Computed values

HSE06+D3 gives Cu3TaTe2Se2 (space group #156) a total magnetic moment per atom of 0.00 Bohr magnetons per atom.
r2SCAN meta-GGA gives Ba3SiO5 (space group I4/mcm) a formation energy from the elements of -3.16 eV atom⁻¹.
r2SCAN meta-GGA gives K3RhCl6 (space group #14) a formation energy from the elements of -1.71 eV atom⁻¹.
r2SCAN+rVV10, against HSE06's band edges predicts that an interstitial hydrogen atom in CrZr6I12 (space group #148) has a trap depth of the deepest defect level, relative to the nearest band edge of 0.57 eV, an EC − ED of 0.57 eV and a Hi acceptor level above the VBM of 1.56 eV.
r2SCAN meta-GGA gives ZrTa2B6 (space group #191) a formation energy from the elements of -0.81 eV atom⁻¹.
VASP (PBEsol with hybrid band edges) gives CuInSe2:Mg ([Mg] = 10^19 cm⁻³, growth temperature 850 °C, anion share 1, Cu share 1) an acceptor ionisation energy of 0.0386 eV, a log10(compensating charge concentration [cm^-3]) of 20.71 and a dopant supersaturation of -0.587 eV.
r2SCAN meta-GGA predicts that the LaAu(1 1 0) surface (space group #63) has a vacuum work function of 3.55 eV.
r2SCAN+rVV10 gives the RaBeSe2(1 1 0) surface (space group #12) (remark: perhaps lowered by a distortion) a γ_surf of 0.40 J m⁻².
r2SCAN meta-GGA predicts that an interstitial hydrogen atom in Y6Cu16Al7 (space group #225) has an interstitial hydrogen binding energy of 1.25 eV, a volume change on inserting one H atom of -2.8 Å³ and a change in total magnetic moment of the cell on adding one H atom of 0.00 Bohr magnetons.
r2SCAN+D4 gives NbO2Br (space group #11) a total magnetic moment per atom of 0.00 Bohr magnetons per atom.
VASP (PBE, half hole) predicts that a surface of H2P–Si–S–Si(O)(O)–OCH3 dimers has an oxygen 1s binding-energy shift ΔEB of 0.44 eV, a left-atom Si 2p BE shift of 0.75 eV and a shift in 2p binding energy of the Si atom on the right of 3.01 eV.
r2SCAN meta-GGA gives CuGaAl (space group #166) a formation energy from the elements of -0.15 eV atom⁻¹.